DFT results

Calculations on the reaction Ni(Me-amd)2(g) + 2 SiH3N(CH3)2(g) → NiSi2(s) + 2 CH3NC(CH3)NCH2(g) + 2 CH3NCH2(g) + 5 H2(g) (Me-amd: N,N'-dimethylacetamidinate) with CCSD(T) with measured sublimation enthalpies and rev-vdW-DF2's formation energy of the solid yield a ΔH_rxn(298 K) of 2.96 eV.